We ran PBEsol ΔSCF on r2SCAN+rVV10 geometries on a surface Ni atom (bonded to 4 Si, and to Cl of the adsorbate; 0.2 Å above the adsorbate-free surface's top heavy atom) beside intact adsorbed GaCl3 on bare (010) surface of NiSi (space group Pnma, b < a and b < c) (coverage 0.89 × 10¹⁴ cm⁻²) (remark: its lab check passed, but had no case like this; the thin slab distorts; the surface is metastable, as it has a lower form; partly dissociated, with a bond stretched by over 18%; its calibration, in a metal, may not carry over; at best metastable, as a reacted form is lower) and found that its core-level Ni 2p3/2 binding energy (from the Fermi level, calibrated to one measured line) is 852.87 eV. We ran harmonic transition-state theory on optB88-vdW//rev-vdW-DF2 on the surface step SiH3CH3(ads) → CH3(ads) + SiH3(ads) on Co/Si-terminated CoSi(100) with a preadsorbed Cl coverage of 8.5 nm⁻² (supercell area of 1.17 nm²) (remark: the same calculation in rev-vdW-DF2 missed its lab check on clean surfaces' barriers; the saddle has no imaginary mode on a rigid slab; the layer rearranges into a higher form than its reference, and a lower one may exist) and found that its log10 of the reaction probability per collision from the gas (300 °C, if the layer doesn't block it) is -31.1. We ran r2SCAN on an O atom (bonded to 2 In and 2 Zn; 3.97 Å from the defect) at an O vacancy holding two H (charge 0; as two H on metals; the missing O was bonded to 3 In; nearest metals In at 1.9 Å, In at 2.3 Å, In at 2.4 Å, Zn at 3.2 Å and Zn at 3.3 Å) in amorphous InZnO_x (In/Zn = 1/1) (remark: such values missed their lab check; a learned potential made the glass; includes a lasting rearrangement of the glass) and found that its quadrupole coupling C_Q of ¹⁷O is 3.38 MHz and its field-gradient asymmetry η is 0.48. When CHCHCCCHCHC adsorbed on the Ir (100) facet is calculated with rev-vdW-DF2, the shortest bond from adsorbate C to surface Ir is 1.91 Å and the longest C-C bond length within the adsorbate is 1.48 Å. We ran HSE06 on a C substitutional on Zn (C(Zn)) in ordered Mg0.125Zn0.875Se (F-43m) (ordered alloy, 24g site, 4 Se neighbours at a mean 2.46 Å) and found that its distance from the C atom to its nearest neighbour, Se (charge +2) is 2.03 Å, its displacement of the C atom from the lattice site (charge +2) is 0.01 Å, its distance from the C atom to its nearest neighbour, Se (charge +1) is 1.94 Å, its displacement of the C atom from the lattice site (charge +1) is 0.57 Å, its distance from the C atom to its nearest neighbour, Se (charge 0) is 2.21 Å and its displacement of the C atom from the lattice site (charge 0) is 0.06 Å. When diffusion of the N vacancy along the Σ13 (510)[001] symmetric tilt grain boundary in rock-salt TiN is calculated with r2SCAN (remark: not checked against measurements), the migration barrier (along [001]) is 1.63 eV, the migration barrier (along [1-50]) is 3.07 eV, the migration barrier in the easiest direction minus the bulk's is -2.15 eV and the migration barrier in the easiest direction minus the bulk's, plus the segregation energy is -2.24 eV. We ran RPBE//rev-vdW-DF2 on H2* + F* → HF* + H* on Rh(111) (11.9 F/nm² precoverage) (supercell area of 1.01 nm²) (remark: it binds differently on the clean surface) and found that its energy of the transition state less that on the clean surface, both relative to the gas is 2.04 eV. We ran HSE06 on an ordinary Si-Si bond with an additional hydrogen atom close to the interface between SiO2 and fully relaxed Si0.5Ge0.5(001) (in the Si0.5Ge0.5, 0.7 Å away from interface 2) (remark: one site in one model; the passivant doesn't stay bonded at the defect) and found that its net spin moment (charge state -1) is 0.00 μB, its length of the H atom's shortest bond, to Si (charge state -1) is 1.531 Å and its intrinsic atomic orbital (IAO) charge of the H atom (charge state -1) is -0.17 e. When an O atom (neighbours Zn at 2.01 Å (which has 4 O), Zn at 2.01 Å (5 O), In at 2.09 Å (5 O), Zn at 2.10 Å (4 O)) in amorphous InZnO_x (In/Zn = 1/3) (undefected host, quenched structure no. 6) is calculated with LAK ΔSCF on r2SCAN geometries (remark: not checked against measurements; a learned potential made the glass), the core-level O 1s binding-energy shift (relative to its element's mean in the defect-free film) is 0.06 eV. We ran LAK on r2SCAN geometries on an O atom (neighbours Ga at 1.85 Å (which has 4 O), Ga at 1.94 Å (5 O), Ga at 2.05 Å (5 O); 2.5 Å from the defect) at an O vacancy (charge +2; the missing O was bonded to 3 Ga; nearest metals Ga at 2.2 Å, Ga at 2.5 Å, Ga at 2.5 Å, Ga at 3.0 Å and Ga at 3.6 Å) in a-Ga2O3 (remark: such values missed their lab check; a learned potential made the glass) and found that its quadrupole coupling C_Q of ¹⁷O is -5.20 MHz and its field-gradient asymmetry η is 0.87. When the bcc Mo(001) / 45.3 O atoms per nm² / bcc Mo(001) junction (listed from the bottom up, close-packed rows parallel) is calculated with LDA + Landauer transport (remark: the same calculation in r2SCAN missed its lab check on sharp joins of pure metals; an idealized interface; its magnetic state is unsure; a lower structure may exist), the specific resistance is 9.10 fΩ m², the mean electron reflection probability is 92.1 % and the Landauer conductance per area is 0.1012 ×10¹⁵ S/m². We ran r2SCAN on a C vacancy complexed with a Ge substitutional on Si (V(C)–Ge(Si)) in 4H-carborundum (charge-state-specific ground-state geometry) (remark: not checked against measurements) and found that its lowest principal value of the elastic dipole (positive if it expands the crystal) (charge +1, Fermi level at the valence band top) is -3.4 eV, its middle principal value of the elastic dipole (positive if it expands the crystal) (charge +1, Fermi level at the valence band top) is -0.2 eV and its highest principal value of the elastic dipole (positive if it expands the crystal) (charge +1, Fermi level at the valence band top) is 9.6 eV. When the band of the bend of OH bonded to Si (mixed with the Si-O stretch of OH bonded to Si; one mode per cell) at the reacting site before the step O-MoCl4* + N2H4 → O-MoCl3(NHNH2)* + HCl (earlier: MoCl5 binds at O-H and loses Cl as HCl) on hydroxylated α-cristobalite SiO2(101) (single silanols, 4.9 OH/nm²) (1.6 nm² surface cell) is calculated with r2SCAN+rVV10 (remark: such values missed their lab check in r2SCAN+rVV10), the harmonic wavenumber is 897 cm-1. When an MFM capacitor at V = 0 (film: Pca21 Hf0.5Zr0.5O2 (111), both electrodes: Ru (0001)) (6 cation planes thick, ordered alloy, hcp Ru strained to fit the film, abrupt single-domain model, polarization counted from cubic fluorite, with Sc in place of all the outermost cations and 1/2 O removed for each outermost cation at its top interface, polarized toward the top interface) is calculated with r2SCAN+rVV10 (remark: not checked against measurements), the shift of the top interface's electron barrier from the stoichiometric interface's is 0.10 eV. When the reaction Al(CH3CH(CH2)CH3)F2* → AlF2* + CH3CH(CH2)CH3* on Al/Ru-terminated RuAl(110) is calculated with harmonic transition-state theory on r2SCAN+rVV10//rev-vdW-DF2 (remark: the same calculation in rev-vdW-DF2 missed its lab check on barriers; the slab's lower magnetic state isn't used), the log10 of the forward rate constant in s⁻¹ (200 °C) is 11.7, the log10 of the forward rate constant in s⁻¹ (300 °C) is 11.9, the log10 of the forward rate constant in s⁻¹ (400 °C) is 12.0, the log10 of the backward rate constant in s⁻¹ (300 °C, per site at unit coverages) is 9.1 and the log10 of the reaction probability per collision from the gas (300 °C) is 0.0. We ran PBEsol ΔSCF on HSE06 geometries on an O atom (bonded to 4 Hf at 2.11 to 2.53 Å; 4.5 Å from the defect's centre; 3.4 Å into the amorphous HfO2 from the other interface) at an O vacancy (charge +2; 4.1 Å into the amorphous HfO2 from the interface) in a stack of amorphous Al2O3 capped with amorphous HfO2 (remark: atoms' shifts narrowly missed their lab check; one small model of the interface) and found that its core-level O 1s binding-energy shift (relative to the mean line inside the amorphous HfO2 without the defect) is 0.02 eV, its initial-state part of the O 1s shift (relative to the mean line inside the amorphous HfO2 without the defect) is 0.17 eV and its final-state (screening) part of the O 1s shift (relative to the mean line inside the amorphous HfO2 without the defect) is -0.15 eV.